{"formula": "Mg at the Σ3 (112)[1-10] symmetric tilt grain boundary (coherent twin) in bcc W", "case": "substituting for W, 1.36 solute atoms per nm²", "xc": "PBEsol+SOC + Landauer transport", "remark": "the same calculation in r2SCAN missed its lab check on pure metals' clean boundaries; the functionals differ widely on the added resistance; may not be converged", "increase in resistance-area product over the clean boundary [fΩ m²]": 0.1, "resistance-area product [fΩ m²]": 1.29, "⟨R⟩, average electron reflection probability [%]": 50.3, "Landauer conductance per unit area [×10¹⁵ S/m²]": 0.3890}
{"formula": "α-cristobalite SiO2(101) surface with 4.9 single silanol groups/nm²", "case": "reaction O-Al(iBu)2* + H2O → O-Al(iBu)(OH)* + isobutane (co-reactant's ligand exchange; following O-H* + Al(iBu)3 → O-Al(iBu)2* + isobutane; the grafted Al is bonded to one O and one OH of the surface), A_cell = 1.63 nm²", "xc": "transition-state theory on HSE06-D3(BJ)//r2SCAN+rVV10 with a CCSD(T) cluster correction", "remark": "r2SCAN+rVV10 missed its lab check on barriers", "lg(k/s⁻¹) for passage over the barrier from the adsorbed state at 400 °C": 6.6}
{"formula": "gaseous Pt(CO)3(CNMe)", "case": "name: tricarbonyl(methyl isocyanide)platinum", "xc": "ωB97X-D3(BJ)", "minimum Pt–C distance between central atom and ligand [Å]": 1.961, "longest Pt(center)–C(ligand) distance [Å]": 2.048, "θ_min(C–Pt–C) [degrees]": 108, "max. bond angle C-Pt-C [degrees]": 111}
{"formula": "amorphous indium-gallium oxide (1:2 In:Ga)", "case": "O atom (bonded to 1 In and 2 Ga; 3.10 Å from the defect) at interstitial H (charge -1; as a hydroxyl; nearest metals Ga at 2.5 Å, In at 2.7 Å, Ga at 2.8 Å, Ga at 3.0 Å and In at 3.1 Å)", "xc": "LAK on r2SCAN geometries", "remark": "such values missed their lab check; a learned potential made the glass; metals trap two of the electrons, and in HSE06 such forms are almost never as stable as charge +1", "C_Q (e²qQ/h) of ¹⁷O [MHz]": 4.19}
{"formula": "perovskite CaTiO3 with 1 Sc substituting for Ti and 1 H interstitial per 8 formula units", "case": "lowest-energy configuration found, zero stress, space group P1, pseudocubic axes with a ≤ b ≤ c", "xc": "PBEsol", "remark": "not checked against measurements; the cell is polar, so this may be a frozen ferroelectric's response; includes local shifts around the defects", "formal-charge ionic polarization [μC cm⁻²]": 10.8}
{"formula": "Mo2C", "sg": "Pbcn", "case": "Nb migration by the vacancy mechanism, on Mo's site, paired with a vacancy of Mo, axes a < c < b", "xc": "r²SCAN", "remark": "not checked against measurements; activation energies built on it missed their lab check", "migration barrier Em (∥ [100]) [eV]": 2.55, "upper bound on the migration barrier for three-dimensional diffusion [eV]": 2.76, "highest saddle-point energy for solute jumps, relative to the most stable solute–vacancy pair [eV]": 2.21}
{"formula": "NH2/H-terminated GaN(10-10) (one NH2 on each surface Ga, one H on each surface N)", "case": "band of the symmetric C-H stretch of CH3 bonded to Si (3 modes per cell) at the reacting site after the step N-H* + SiMe3(NMe2) → N-SiMe3* + HNMe2, 1.0 nm² per periodic cell", "xc": "rev-vdW-DF2", "remark": "not checked against measurements; the product may have lower forms", "surface-normal component of the infrared intensity per cell [km/mol]": 4.7}
{"formula": "Zn2SnO4 (P4122):Mo_Zn 12.5%, 3.1×10²¹ cm⁻³", "case": "neutral dopant in a periodic supercell, site coordinated by 6 O, undoped r2SCAN lattice parameters, without SOC", "xc": "r²SCAN", "remark": "not checked against measurements", "calculated undoped band-gap energy Eg0 [eV]": 2.006}
{"formula": "O vacancy with added F near the interface of monoclinic HfO2(001) on amorphous SiO2", "case": "within monoclinic HfO2, 0.8 Å away from interface no. 2", "xc": "HSE06", "remark": "one site in one model; includes a wider rearrangement of the stack; not checked against measurements", "energy required to remove the F atom to a free neutral atom at fixed defect charge -1 [eV]": 6.39, "binding energy (positive if bound) relative to a free F atom (Fermi level at the CBM of monoclinic HfO2) [eV]": 6.39}
{"formula": "zircon (ZrSiO4)", "case": "fluorine incorporated on the oxygen sublattice complexed with nitrogen incorporated on the oxygen sublattice (F_O–N_O), charge -1, spin 1/2, about Cs symmetry, nucleus: O with 1 Si at 1.61 Å and 2 Zr at 2.19 to 2.21 Å, 2.21 Å from the atom with the most spin, mean of 2 alike", "xc": "PBEsol on HSE06 geometries", "remark": "this charge is never the stable one", "isotropic ¹⁷O hyperfine constant A_iso [MHz]": 5.62, "electron–nuclear dipolar coupling constant T for ¹⁷O (A∥ = A_iso + 2T) [MHz]": -0.68, "spin density integrated over the atom's Voronoi cell [electrons]": 0.027}
{"formula": "the reaction SiH3Cl* → SiH3* + Cl* on Co/Si-terminated CoSi(100) precovered with 2.6 acac per nm²", "case": "1.56 nm² cell, acac: acetylacetonate", "xc": "RPBE//rev-vdW-DF2", "remark": "not checked against measurements", "energy of reaction with all species adsorbed separately [eV]": 0.12}
{"formula": "As2Se3 in the amorphous state", "case": "reaction As-Se + HF → As-F + H-Se of one molecule with one As-Se bond, reaction product at one 2.41 Å bond chosen for a low-energy saddle point, where the attacked As had 3 Se neighbours and the leaving Se had 2 As, its other bond lying at 89° to this one", "xc": "r2SCAN+rVV10", "remark": "a learned potential made the glass", "distance between the attacked As and the leaving Se [Å]": 3.80, "interatomic distance from the attacked As center to the F of the reacting molecule [Å]": 1.79, "distance d(F–H) between the molecule's F and the H being transferred [Å]": 2.49, "separation between the departing selenium and the hydrogen being transferred [Å]": 1.48}
{"formula": "reactant complex of the gas-phase abstraction Rh(EtCp)(chd) + CH3 → Rh(cyclo[C(CH2CH2)CHCHCHCH])(chd) + CH4", "case": "doublet; chd: 1,3-cyclohexadiene", "xc": "ωB97M-V//ωB97X-D3(BJ)", "remark": "not checked against measurements", "298 K enthalpy referenced to the isolated reactants [kJ/mol]": -5.2}
{"formula": "AlHCp adsorbed on Al/Ru-terminated RuAl(110)", "xc": "RPBE//rev-vdW-DF2", "remark": "the same calculation in rev-vdW-DF2 missed its lab check; an adsorbate's ring lies on the surface, and has nearly left its metal; some starts fell apart, so it may be short-lived", "formation energy with Al(s), CH4(g) and H2(g) as reference states [eV]": 5.06}
{"formula": "cubic In2O3", "case": "nickel interstitial (Ni_i), charge state +2, 2 unpaired electrons, free-carrier scattering neglected, defect concentration 1 × 10²⁰ cm⁻³", "xc": "PBEsol (partly with r2SCAN force constants) + T-matrix and Boltzmann transport", "remark": "the same calculation in r2SCAN missed its lab check on dopants that give free carriers; the defect's scattering is probably a little low; leaves out scattering by the defect's spin or reorientation", "κ_lat at 300 K with boundary scattering (L = 20 nm) [W/(m K)]": 3.10, "κ_lat at 300 K with boundary scattering (L = 100 nm) [W/(m K)]": 4.94, "κ_lat at 300 K with boundary scattering (L = 1000 nm) [W/(m K)]": 8.24}
{"formula": "Bi adatom at a close-packed Ag(100) step", "xc": "PBEsol", "remark": "the same calculation in r2SCAN+rVV10 missed its lab check on metal adatoms", "E_ads at the step foot (vs. free atom, negative = bound) [eV]": -3.521}